Calculated properties

Formula  Space group  Case  Functional  Average volume per atom [Å^3/atom]
Hf4ZrCN4  R3m  -  PBEsol  12
GeSn5N8  F-43m  -3% uniaxial strain along [001]  SCAN  13
Ga3AlNAs3  Pm  -  GFN1-xTB (tight binding)  20
Ag2CuSn  P3m1  at 5 GPa  r²SCAN  17